First-principles data

bare Mo(110), reaction GaCl3 → GaCl2* + Cl* at a full inhibitor layer of butanethiol (bound by BuSH → C4H9S* + ½ H2; 5.9 per nm²), less one molecule per cell,, 1.54 nm² cell | rev-vdW-DF2//r2SCAN+rVV10 (remark: not checked against measurements; other bonds change too; the inhibitors move aside, over an unknown barrier) | reaction energy (from the separated reactants to the adsorbed products) -2.99 eV
scission of surface-bound CHC(O)CHCCHC into surface-bound CCHCCHCO and CH on Ru(0001) | RPBE//rev-vdW-DF2 (remark: not checked against measurements) | reaction energy (each species adsorbed separately) -0.80 eV